Computed values

| compound | symmetry | case | functional | remark | surface energy [J/m²] |
|---|---|---|---|---|---|
| (110)-oriented NiWTi2 surface | P4/mmm, no. 123 | 6.6 Å thick | r²SCAN+rVV10 | - | 2.8 |
| (001)-oriented Al4Cu2Co surface | C2/m, no. 12 | 8.0 Å thick | HSE06 hybrid DFT | doubtful: it includes the strain energy of another functional's geometry | 1.0 |
| (001)-oriented Al2Ni2Co surface | I4/mmm, no. 139 | 21.5 Å thick | r2SCAN meta-GGA | - | 2.5 |
| (110)-oriented PdRb2F3Cl surface | Amm2, no. 38 | 5.3 Å thick | r²SCAN+SOC | doubtful: it includes the strain energy of another functional's geometry | 0.3 |
| (0001)-oriented Zn3Zr surface | P6_3/mmc, no. 194 | 4.3 Å thick | HISS | doubtful: it includes the strain energy of another functional's geometry | 1.4 |
| (010)-oriented Rh3MnSc2 surface | Cmmm, no. 65 | 6.6 Å thick | PET-OMat-S (machine-learned potential) | - | 1.6 |
| ZnGeN2 | R3m | (11-20) surface, 9.6 Å film | PET-MAD-S 1.6 (machine-learned potential) | - | 1.3 |
| (100)-oriented PtCs2H4 surface | P4_2/mnm, no. 136 | 9.1 Å thick | HSE06 hybrid DFT | - | 0.2 |